Simulation summary

InP (indium monophosphide) by hybrid DFT (HSE06) -> theoretical minimum direct band gap 1.046 eV [lab value: band gap 1.34 eV (298 K)]